{"formula": "amorphous Al₂O₃ with 7.2 F per nm², with adsorbed MoF₆", "case": "coverage 0.90 per nm², intact", "xc": "r2SCAN+rVV10", "remark": "not checked against measurements; one small patch, and a learned potential made the glass; the surface is metastable, as it has a lower form; at best metastable, as a reacted form is lower in r2SCAN+rVV10", "adsorption energy E_ads (negative = exothermic) [eV]": -0.77}
{"formula": "HCN(ads) on Ru(0001)", "xc": "optB88-vdW//rev-vdW-DF2", "remark": "the same calculation in rev-vdW-DF2 missed its lab check", "E_ads (negative if bound) [eV]": -1.86, "ΔE_f (vs. CH₄(g), NH₃(g), H₂(g)) [eV]": 1.23}
{"formula": "SiH₂Cl₂ adsorbed at the hydroxylated (111) facet of bixbyite-structured In₂O₃ bearing 3.4 bridging OH groups per nm²", "case": "coverage 0.56 per nm², intact", "xc": "rev-vdW-DF2//r2SCAN+rVV10", "remark": "not checked against measurements; a bond of the surface opens", "adsorption energy E_ads (negative = exothermic) [eV]": -1.39}
{"formula": "N₂H₄/Si(100)-p(2×2), clean surface with buckled dimers", "case": "coverage 0.85 per nm², intact", "xc": "ωB97M-V//r2SCAN+rVV10", "remark": "the same calculation in r2SCAN+rVV10 missed its lab check; at best metastable, as a reacted form is lower in r2SCAN+rVV10", "adsorption energy E_ads (negative = exothermic) [eV]": -1.92}
{"formula": "Rh(acac)3/Rh(211)", "case": "acac: acetylacetonate", "xc": "r2SCAN+rVV10//rev-vdW-DF2", "remark": "the same calculation in rev-vdW-DF2 missed its lab check; the slab's lower magnetic state isn't used", "E_ads (negative if bound) [eV]": -3.49, "E_form using solid Rh and CH₄, H₂O and H₂ gases as references [eV]": 15.15}
{"formula": "EtOH adsorbed on hydroxylated monoclinic HfO2(-111), with 2.3 terminal OH, 2.3 bridging OH and 2.3 H2O per nm²", "case": "coverage 0.76 per nm², intact", "xc": "ωB97M-V//r2SCAN+rVV10", "remark": "not checked against measurements", "adsorption energy E_ads (negative = exothermic) [eV]": -1.25}
{"formula": "EtCpH adsorbed on Mo(110)", "case": "EtCpH: 1-ethylcyclopentadiene", "xc": "RPBE//rev-vdW-DF2", "remark": "the same calculation in rev-vdW-DF2 missed its lab check", "E_ads (negative if bound) [eV]": -0.81, "formation energy with CH₄(g) and H₂(g) as reference states [eV]": 7.14}
{"formula": "pyridine adsorbed on bare TiN(100)", "case": "coverage 0.86 per nm², intact", "xc": "RPA@PBEsol//r2SCAN+rVV10", "remark": "not checked against measurements", "adsorption energy E_ads (negative = exothermic) [eV]": -0.83}
{"formula": "atomic Cl adsorbate/RhAl(110) (mixed Al/Rh termination)", "xc": "rev-vdW-DF2", "remark": "this method missed its lab check", "E_ads (negative if bound) [eV]": -3.55, "formation energy with HCl(g) and H₂(g) as reference states [eV]": -1.27}
{"formula": "AlMe2Cl adsorbed on fluorinated β-Ga2O3(010), with 2.9 terminal F and 8.7 bridging F per nm²", "case": "coverage 0.73 per nm², intact", "xc": "RPBE-D3//r2SCAN+rVV10", "remark": "not checked against measurements; counts from the monomer, though the vapour can be largely dimers; the surface is metastable, as it has a lower form; at best metastable, as a reacted form is lower in r2SCAN+rVV10", "adsorption energy E_ads (negative = exothermic) [eV]": -1.69}
{"formula": "TiBr₄ adsorbed on the α-quartz SiO₂ (0001) surface (9.7 geminal silanols nm⁻²)", "case": "coverage 0.70 per nm², intact", "xc": "r2SCAN+rVV10", "remark": "this method missed its lab check", "adsorption energy E_ads (negative = exothermic) [eV]": -0.67}
{"formula": "CH₃CH₂OH(ads) on Co(0001)", "xc": "rev-vdW-DF2", "remark": "this method missed its lab check", "E_ads (negative if bound) [eV]": -0.64, "ΔE_f (vs. CH₄(g), H₂O(g), H₂(g)) [eV]": 1.03}
{"formula": "adsorbed NH₃ on a fluorinated monoclinic ZrO₂ (-111) surface carrying 18.0 F atoms per nm²", "case": "coverage 0.75 per nm², intact", "xc": "r2SCAN+rVV10", "remark": "not checked against measurements; the surface is metastable, as it has a lower form; a bond of the surface opens", "adsorption energy E_ads (negative = exothermic) [eV]": -1.35}
{"formula": "SiH₂Cl₂ on clean β-Si₃N₄(0001)", "case": "coverage 0.67 per nm², intact", "xc": "HSE06-D3//r2SCAN+rVV10", "remark": "not checked against measurements; partly dissociated, with a bond stretched by over 18%; the surface is metastable, as it has a lower form; at best metastable, as a reacted form is lower in r2SCAN+rVV10", "adsorption energy E_ads (negative = exothermic) [eV]": -3.75}
{"formula": "SiBr2Cl2 adsorbed on Si-terminated tetragonal WSi2(112)", "xc": "r2SCAN+rVV10//rev-vdW-DF2", "remark": "the same calculation in rev-vdW-DF2 missed its lab check", "E_ads (negative if bound) [eV]": -0.50, "ΔE_form (ref. HCl(g), SiH₄(g), HBr(g), H₂(g)) [eV]": -3.71}
{"formula": "Al(N(CH3)2)2Cl adsorbed on Al/Co-terminated CoAl(110)", "xc": "optB88-vdW//rev-vdW-DF2", "remark": "the same calculation in rev-vdW-DF2 missed its lab check", "E_ads (negative if bound) [eV]": -2.74, "formation energy (reference states: Al(s), CH₄(g), NH₃(g), HCl(g), H₂(g)) [eV]": -0.88}